DFT results

Crystal	Space group	System	Theory	Remark	Result
ZrSi2	Cmcm, No. 63	randomly distributed O interstitials, 2.9 defects per 100 lattice sites	r2SCAN on PBEsol geometries	-	density of states at the Fermi level 0.23 states/(eV atom)
Ir	Fm-3m, No. 225	P randomly substituted for Ir, 2.9 defects per 100 lattice sites	LDA on PBEsol geometries	-	density of states at the Fermi level 0.90 states/(eV atom)
Nb	Im-3m	free-standing 1.97 nm diameter [111] nanowire, 48 atoms per repeat	r²SCAN	-	density of states at the Fermi level 1.20 states/(eV atom)
TiSi	Pnma	free-standing 0.55 nm diameter [001] nanowire, 8 atoms per repeat, as Ti4Si4	r²SCAN	magnetic here, unlike the bulk, perhaps spuriously	density of states at the Fermi level 0.701 states/(eV atom)
RuAl	Pm-3m, No. 221	freestanding 0.78 nm (111) film, 9 atomic layers, Al-terminated on both sides, ordered F adlayer of 6.5 atoms/nm² on the top surface	PBEsol on rescaled r2SCAN geometries	-	density of states at the Fermi level (per atom of the conductor) 0.624 states/(eV atom)
OsSi	Pm-3m, No. 221	randomly located osmium vacancy defects (V_Os), c = 6.1/100 per lattice site, or 12% relative to Os sites only	LDA on PBEsol geometries	-	density of states at the Fermi level 0.23 states/(eV atom)
CoAl	Pm-3m, No. 221	freestanding 1.27 nm (100) film, 9-atomic-layer slab with two Al-terminated surfaces	GGA-PBEsol	-	density of states at the Fermi level 0.494 states/(eV atom)
NiSi	Pnma	randomly placed P atoms on Si sites, 3.1 per 100 lattice sites, or 6% of the Si sites	LDA on PBEsol geometries	-	density of states at the Fermi level 0.29 states/(eV atom)
MoP	P-6m2, No. 187	freestanding NW (wire axis ∥ [2-1-10], D = 1.58 nm), modeled as a periodic Mo22P22 cell of 44 atoms	PBEsol on rescaled r2SCAN geometries	functionals differ widely on its moments	density of states at the Fermi level 0.619 states/(eV atom)
WSi2	I4/mmm	randomly placed B atoms on Si sites, 5.8 per 100 lattice sites, or 9% of the Si sites	r2SCAN on PBEsol geometries	-	density of states at the Fermi level 0.26 states/(eV atom)
Ti	P63/mmc, No. 194	randomly distributed H interstitials, 3.1 defects per 100 lattice sites	LDA on PBEsol geometries	-	density of states at the Fermi level 1.1 states/(eV atom)
Pt	Fm-3m	free-standing 1.25 nm diameter [100] nanowire, 32 atoms per repeat	GGA-PBEsol	-	density of states at the Fermi level 2.40 states/(eV atom)
Ag	Fm-3m	free-standing 1.42 nm thick (111) film, 6 atomic layers	RPBE on rescaled r2SCAN geometries	-	density of states at the Fermi level 0.302 states/(eV atom)
Al3Nb	I4/mmm, No. 139	randomly distributed O interstitials, D0_22 phase, defect concentration 3.1 per 100 lattice sites	GGA-PBEsol	-	density of states at the Fermi level 0.12 states/(eV atom)
TaN	P-6m2, No. 187	freestanding 1.88 nm (0001) film, 13-atomic-layer slab with two Ta-terminated surfaces	PBEsol on rescaled r2SCAN geometries	functionals differ widely on its moments	density of states at the Fermi level 0.230 states/(eV atom)
non-crystalline W54Si36N10	-	generated by melt quenching	LDA on PBEsol geometries	a learned potential made the glass	density of states at the Fermi level 0.48 states/(eV atom)